RPBE gives Pd$_{5}$Te [C2/m, #12] (remark: −2.67 eV on another face) an energy of adsorption of O minus that of OOH using the Hammer–Hansen–Nørskov revised PBE (RPBE) functional of -2.34 eV.